Computed values

## MnFeF6 [P2/c]
r2SCAN+U results
magnetization M: 0.00 Bohr magnetons per atom

## orthorhombic Ag2NiZr [Pmmm]
r2SCAN results
magnetization M: 0.00 Bohr magnetons per atom

## orthorhombic Ga2MnSi3 [Cmcm]
r2SCAN results
magnetization M: 0.00 Bohr magnetons per atom

## monoclinic TaSr3O5 [P2_1]
r2SCAN results
magnetization M: 0.00 Bohr magnetons per atom

## Sr4ON2 [P4122]
r2SCAN results
magnetization M: 0.00 Bohr magnetons per atom

## orthorhombic SnSb2O7 [Pnna]
r2SCAN+rVV10 results
magnetization M: 0.00 Bohr magnetons per atom

## hexagonal AlCaSi4N7 [P6_3mc]
r2SCAN results
magnetization M: 0.00 Bohr magnetons per atom

## GeSi2N4 [P-3m1]
r2SCAN results
magnetization M: 0.00 Bohr magnetons per atom

## HfZr2Ta2Al2Si [Cmcm]
r2SCAN results
magnetization M: 0.00 Bohr magnetons per atom

## monoclinic Mn3S4 [C2/m]
r2SCAN+rVV10 results
remark: the magnetic order is undecided
magnetization M: 0.00 Bohr magnetons per atom

## CuMg3O4 [Cmmm]
r2SCAN+U results
magnetization M: 0.00 Bohr magnetons per atom

## rhombohedral Sn2Ru4TaLu [R-3m]
r2SCAN results
magnetization M: 0.00 Bohr magnetons per atom

## monoclinic Ga2Ge3Bi5 [P2_1/m]
r2SCAN+rVV10 results
magnetization M: 0.00 Bohr magnetons per atom

## rhombohedral AgSbTe2
r2SCAN+rVV10 results
magnetization M: 0.00 Bohr magnetons per atom

## cubic NaK6CsGe6Si2 [Pa-3]
HSEsol results
magnetization M: 0.00 Bohr magnetons per atom

## tetragonal TiCr2O6 [P4_2/mnm]
r2SCAN+U results
magnetization M: 0.44 Bohr magnetons per atom